DFT results

Task: estimate the r2SCAN+rVV10 result for AgLi2KBr4 [I-42m, No. 121].
Answer: ab-plane effective electron mass 0.44 m_0 and electron effective mass along [001] 0.39 m_0

Task: estimate the r2SCAN+rVV10 result for NpAgLi2Cl8 [P-1, No. 2].
Answer: electron mass 11° off the c-axis 1.1 m_0, m_e* at 12° from the (010) plane normal 8.0 m_0 and electron effective mass in a direction tilted 10 degrees from the a axis 16 m_0

Q: What does r2SCAN+U give for IrNiSr2O6 [P1, No. 1]?
A: The effective mass of electrons at an angle of 35° to the normal of the ab plane is 1.5 m_0, the m_e* at 20° from the (010) plane normal is 1.8 m_0 and the effective mass of electrons at an angle of 35° to the crystallographic b axis is 37 m_0.

Task: estimate the r2SCAN+rVV10 result for UPb2LiS5 [Cmc21, No. 36].
Answer: electron effective mass along [001] 6.0 m_0, effective electron mass in the a direction 11 m_0 and b-axis electron effective mass 33 m_0